{"formula": "amorphous In-Ga-Zn-O (In:Ga:Zn = 2:1:3)", "case": "O atom (bonded to 2 In and 2 Zn; 3.64 Å from the defect) at interstitial H (charge +1; as a hydroxyl; nearest metals Ga at 2.5 Å, In at 2.5 Å, Ga at 2.8 Å, Zn at 2.9 Å and In at 2.9 Å)", "xc": "DFT-r2SCAN", "remark": "not checked against measurements; a learned potential made the glass; without the cell's charged background, about 0.2 eV higher per unit of positive charge; with the core hole its sign may differ", "initial-state O 1s binding-energy shift (relative to its element's mean in the defect-free film) [eV]": 0.18, "initial-state O 1s binding-energy shift (relative to the same atom without the defect) [eV]": 0.25}
{"formula": "gas-phase proton-transfer reaction TiBr₃F + HF → TiBr₂F₂ + HBr", "xc": "transition-state theory with Eckart tunneling on r2SCAN-D4//ωB97X-D3(BJ)", "remark": "the same calculation in ωB97M-V missed its lab check on rates", "log10 of the rate constant in cm³ molecule⁻¹ s⁻¹ (100 °C, high-pressure limit)": -15.5, "log10 of the rate constant in cm³ molecule⁻¹ s⁻¹ (200 °C, high-pressure limit)": -15.0, "log10 of the rate constant in cm³ molecule⁻¹ s⁻¹ (300 °C, high-pressure limit)": -14.6, "log10 of the rate constant in cm³ molecule⁻¹ s⁻¹ (400 °C, high-pressure limit)": -14.3}
{"formula": "amorphous In-Ga-Zn-O (In:Ga:Zn = 2:3:1)", "case": "O atom (bonded to 1 In, 2 Ga and 1 Zn at 1.90 to 2.47 Å), melt-quench model no. 8, without defects", "xc": "r2SCAN with semicore states", "remark": "such values missed their lab check; a learned potential made the glass", "quadrupole coupling C_Q of ¹⁷O [MHz]": 6.06}
{"formula": "Zr₂Al₂O₇ in non-crystalline form", "case": "reaction Zr-O + H2 → Zr-H + H-O of one molecule with one Zr-O bond, attack at Zr 6-fold coordinated by O, leaving O 3-fold coordinated by Zr at 103° and 126° to the reacting bond, one 2 Å bond chosen for low product energy", "xc": "rev-vdW-DF2 on r2SCAN+rVV10 geometries", "remark": "barely checked against measurements; a learned potential made the glass; other bonds change too; probably about 0.2 eV too low, to judge by coupled cluster on molecules; the search is unsure in glasses with a metal; includes the molecule's move from another atom, where it may react more easily; the attacked bond doesn't fully break", "activation barrier (from the molecule's lowest state beside the bond) [eV]": 0.56}
{"formula": "interstitial C near the interface of amorphous Al2O3 on amorphous InGaZn4O7", "case": "3.5 Å into the amorphous InGaZn4O7 from interface 2, bonded to 3 O at charge +4, bonded to 1 In + 2 O at charge +2", "xc": "TASK", "remark": "one site in one model; one charge is only metastable; the glass itself may hold the carrier; includes a wider rearrangement of the stack; not converged with the cell's size; the same calculation in HSE06 missed its lab check", "transition level above valence band of amorphous InGaZn4O7 (+4/+3) [eV]": 2.42}
{"formula": "rocksalt magnesia", "case": "substitutional boron impurity at the magnesium site adjacent to a substitutional titanium impurity at the magnesium site (B_Mg–Ti_Mg), charge +2, spin 1/2, about C1 symmetry, nucleus: Ti with 6 O at 1.97 to 2.15 Å, part of the defect and with the most spin", "xc": "DD-PBE0 on HSE06 geometries", "remark": "not checked against measurements", "quadrupole coupling eQVzz/h of ⁴⁷Ti [MHz]": 41.0}
{"formula": "wet-etch reaction in which aqueous F⁻ breaks the Ge-H bond of a Ge(GeH₃)(SiH₃)₂-H cluster modeling SiGe", "case": "1 M etchant, +3 explicit H2O, direct reaction, no adduct formed", "xc": "LC-ωPBE-D3(BJ)/SMD//B3LYP-D4", "remark": "this method missed its lab check; ωB97M-V's barriers for Ge and SiGe are far above those from measured etch rates", "Gibbs energy barrier at 25 °C (largest rise from the reactants or any minimum reached first) [kJ/mol]": 189.3, "log10 of the Eyring rate per bond in s⁻¹ (25 °C, 1 mol/L of etchant)": -20.4}
{"formula": "gaseous Co(CO)2(NO)(NCMe)⁻", "case": "doublet, in loosely held pieces, anion of: (acetonitrile)dicarbonyl(nitrosyl)cobalt", "xc": "ωB97X-D3(BJ)", "Hirshfeld charge on the Co atom [e]": -0.12, "Hirshfeld spin population on the Co atom": -0.76}
{"formula": "TiN(111), with a full layer of NH in the places of the next N", "case": "band of the Mo-N stretch of N bonded to Mo and three Ti (mixed with the symmetric Ti-N stretch of N bonded to Mo and three Ti; one mode per cell) at the reacting site after the step N-H* + MoO2Cl2 → N-MoO2Cl* + HCl, 0.9 nm² cell", "xc": "rev-vdW-DF2", "remark": "an idealized termination; the product may have lower forms", "mean length of the stretching bonds [Å]": 1.871}
{"formula": "O vacancy near an interface of the Hf₀.₅Zr₀.₅O₂/SiO₂/Si(001) stack", "case": "0.6 Å into the amorphous SiO2 from interface 2, the first interface of SiO2 with Hf0.5Zr0.5O2, at a site bonded to 2 Si", "xc": "DFT-r2SCAN", "remark": "one site in one model; shallow levels aren't counted", "stable charge across the gap of Si [e]": 0.00}
{"formula": "SiBr₃CH₃(ads) → SiBr₂CH₃(ads) + Br(ads) on tetragonal MoSi₂(110) (Mo/Si termination)", "xc": "r2SCAN+rVV10//rev-vdW-DF2", "remark": "the same calculation in rev-vdW-DF2 missed its lab check; further bonds break past the saddle", "activation barrier from the adsorbed reactant [eV]": 0.36, "energy of the transition state relative to the gas-phase reactant [eV]": -1.82}
{"formula": "monoclinic zirconium dioxide", "sg": "P2₁/c, #14", "case": "substitutional platinum impurity at the zirconium site (Pt_Zr), net magnetization 1 μB (q = -3), 0 μB (q = -4), metastable geometry for q = -3", "xc": "HISS", "remark": "it has rearranged away from the named sites; one charge is never the lowest (negative U); such barriers missed their lab check, and real ones can be far lower", "classical capture barrier from the configuration-coordinate curves (electron capture at charge -3) [eV]": 0.01, "Marcus capture barrier (electron capture at charge -3) [eV]": 0.02}
{"formula": "rutile (titania)", "case": "substitutional aluminum impurity at the titanium site (Al_Ti), spin state with total moment 1 μB for defect charge 0 and 0 μB for defect charge -1", "xc": "DD-r2SCAN", "remark": "depends on the cell's size; from an extrapolated curve; such values missed their lab check", "relaxation energy (charge 0, from the geometry of charge -1) [eV]": 1.19, "Huang Rhys factor (charge 0, from the geometry of charge -1)": 40}
{"formula": "hydroxylated m-HfO₂(1̄11) slab carrying 2.3 terminal OH, 2.3 bridging OH and 2.3 H₂O per square nanometre", "case": "reaction O-H* + AlCl3 → O-AlCl2* + HCl (first ligand exchange), slab area 1.31 nm² per cell", "xc": "r2SCAN+rVV10", "highest occupied level of the slab (before the step, relative to vacuum) [eV]": -6.56, "lowest unoccupied level of the slab (before the step, relative to vacuum) [eV]": -1.74}
{"formula": "elementary step CH₃OH(ad) → CH₃O(ad) + H(ad) on acac-modified Ir(211) (ligand density 1.6 nm⁻²)", "case": "1.82 nm² cell, acac: acetylacetonate", "xc": "harmonic transition-state theory on RPBE//rev-vdW-DF2", "remark": "the layer has a lower arrangement that the search missed; the barrier may be too high, as the path starts above the reactants' lowest state; the search may have missed a lower arrangement of the layer", "log10 of the forward rate constant in s⁻¹ (200 °C)": 9.0, "log10 of the forward rate constant in s⁻¹ (300 °C)": 9.7, "log10 of the forward rate constant in s⁻¹ (400 °C)": 10.3, "log10 of the backward rate constant in s⁻¹ (300 °C, per site at unit coverages)": 3.6}
{"formula": "amorphous Ga-Zn-O with Ga:Zn = 5:1", "case": "O atom (bonded to 3 Ga at 1.91 to 2.05 Å), melt-quench model no. 4, without defects", "xc": "r2SCAN with semicore states", "remark": "such values missed their lab check; a learned potential made the glass", "quadrupole coupling C_Q of ¹⁷O [MHz]": 4.53}
{"formula": "3C-silicon carbide", "sg": "F4̄3m, #216", "case": "substitutional copper impurity at the silicon site (Cu_Si), 3C polytype, charge -2, spin 1/2, about C1 symmetry, nucleus: Cu with 4 C at 2.01 to 2.04 Å, part of the defect and with the most spin", "xc": "r2SCAN on HSE06 geometries", "net spin on the atom (in its Voronoi cell) [electrons]": 0.379}
{"formula": "Al on W's site beside a vacancy of S in free-standing monolayer 2H-WS2", "xc": "r2SCAN+rVV10", "remark": "not checked against measurements", "binding energy (positive if they attract) (between neutral defects) [eV]": 1.22}
{"formula": "Pd2Si", "sg": "P-62m", "case": "Sb migration by the interstitial mechanism", "xc": "DFT-r2SCAN", "Bader charge of Sb (at the transition state) [e]": 0.36, "magnetic moment of Sb (at the transition state) [μB]": 0, "relaxation volume (at the transition state) [Å³]": 38.1, "shortest Sb-Si distance (at the transition state) [Å]": 2.47, "shortest Sb-Pd distance (at the transition state) [Å]": 2.54}
{"formula": "3C-SiC (F-43m) with Be on 6.25% of the Si sites (3.0×10²¹ cm⁻³)", "case": "periodic array of neutral dopants, at the undoped r2SCAN lattice, site symmetry -43m, no spin-orbit coupling", "xc": "TASK on r2SCAN geometries", "remark": "not checked against measurements; another form is close in energy, and other methods may prefer it", "Fermi level below the valence band edge (undoped host with as many holes in jellium) [eV]": 0.448}
{"formula": "gas-phase addition W((CH3)3CN)2(N(CH3)2)2 + H2 → WH((CH3)3CNH)((CH3)3CN)(N(CH3)2)2", "xc": "PBE0-D3(BJ)//ωB97X-D3(BJ)", "remark": "not checked against measurements", "activation enthalpy at 298 K (from separated reactants, singlet path) [kJ/mol]": 135.1}
{"formula": "Si₂H₆* → SiH₃SiH₂* + H* on the Ni-terminated δ-Ni₂Si(100) surface (b < a < c setting) with 13.4 Si/nm² preadsorbed", "case": "cell cross-section 1.05 nm^2", "xc": "optB88-vdW//rev-vdW-DF2", "remark": "the same calculation in rev-vdW-DF2 missed its lab check on clean surfaces' barriers; the surface itself rearranges", "activation barrier from the adsorbed reactant [eV]": 0.63, "reverse activation barrier from the separately adsorbed products [eV]": 1.90, "energy of the transition state relative to the gas-phase reactant [eV]": 0.10}
{"formula": "CoAl (cobalt aluminide)", "sg": "Pm3̄m, #221", "case": "randomly located aluminum vacancy defects (V_Al), 11.8 defects per 100 total sites or 24% of Al sites, initial moments parallel, no phonons, isotropic average, spin-up and spin-down conductivities summed", "xc": "PBEsol + Kubo-Greenwood", "remark": "spin mixing could raise it; not fully relaxed", "residual resistivity [μΩ cm]": 87.8, "residual resistivity per defect concentration [μΩ cm per % of sites]": 7.4}
{"formula": "ferroelectric lithium tantalate", "sg": "R3c, #161", "case": "iron interstitial defect (Feᵢ), each chemical potential set to the energy per atom of the pure element", "xc": "rev-vdW-DF2 with HSE06 band edges", "remark": "a lower state may be missing; the guest may have taken a host atom's site; not checked against measurements", "formation energy with Fermi level in mid gap [eV]": -0.05, "most stable charge with Fermi level in mid gap [e]": 3}